{"formula": "La₂AgF₈(010)", "sg": "C2/m", "case": "slab thickness = 16.9 Å", "xc": "r2SCAN meta-GGA", "mean density of states in a window of roughly ±0.2 eV centred on EF [states/eV per atom]": 0.438}
{"formula": "Rh₂CoAl₃(101)", "sg": "P4/mmm", "case": "slab thickness = 11.1 Å", "xc": "HISS", "mean density of states in a window of roughly ±0.2 eV centred on EF [states/eV per atom]": 0.217, "spin polarisation in the vicinity of the Fermi level [%]": -1.61, "highest spin magnetic moment among all atomic sites [Bohr magnetons]": 1.507}
{"formula": "La₂ScZn(110)", "sg": "P4mm", "case": "slab thickness = 10.0 Å", "xc": "HSE06 hybrid DFT", "mean density of states in a window of roughly ±0.2 eV centred on EF [states/eV per atom]": 0.895}
{"formula": "Ru₂Co₂NiAl₅", "sg": "R3̄m", "xc": "HSE12s", "mean density of states in a window of roughly ±0.2 eV centred on EF [states/eV per atom]": 0.145}
{"formula": "Zr₅RuCo₄(110)", "sg": "P4/mmm", "case": "slab thickness = 6.7 Å", "xc": "r2SCAN meta-GGA", "mean density of states in a window of roughly ±0.2 eV centred on EF [states/eV per atom]": 0.698, "spin polarisation in the vicinity of the Fermi level [%]": -15.34, "highest spin magnetic moment among all atomic sites [Bohr magnetons]": 1.500}
{"formula": "RuRhPt₂Al₄(110)", "sg": "P4mm", "case": "slab thickness = 8.7 Å", "xc": "HSE06 hybrid DFT", "mean density of states in a window of roughly ±0.2 eV centred on EF [states/eV per atom]": 0.217}
{"formula": "Ca₆NiAs₂(101̄0)", "sg": "P6̄2m", "case": "slab thickness = 6.8 Å", "xc": "HSE06 hybrid DFT", "mean density of states in a window of roughly ±0.2 eV centred on EF [states/eV per atom]": 0.489}
{"formula": "ZrPtGa₂(001)", "sg": "Pnma", "case": "slab thickness = 19.7 Å", "xc": "r2SCAN meta-GGA", "mean density of states in a window of roughly ±0.2 eV centred on EF [states/eV per atom]": 0.362}
{"formula": "Ta3NbV", "sg": "C2/m", "case": "(100) surface, 19.8 Å film", "xc": "DFT-LDA", "mean density of states in a window of roughly ±0.2 eV centred on EF [states/eV per atom]": 1.427}
{"formula": "Sc₄Ru₃Si", "case": "(110) film, ca. 9 Å thick, in the ordered crystal's own setting, outermost Ru sites occupied by Ir", "xc": "DFT-LDA", "remark": "doubtful", "mean density of states in a window of roughly ±0.2 eV centred on EF [states/eV per atom]": 0.722}
{"formula": "PdAu₂Al₆(100)", "sg": "Immm", "case": "slab thickness = 4.2 Å", "xc": "r2SCAN meta-GGA", "mean density of states in a window of roughly ±0.2 eV centred on EF [states/eV per atom]": 0.540}
{"formula": "Nb3W3Mo2", "sg": "Immm", "case": "(010) surface, 9.0 Å film", "xc": "r2SCAN meta-GGA", "mean density of states in a window of roughly ±0.2 eV centred on EF [states/eV per atom]": 0.657}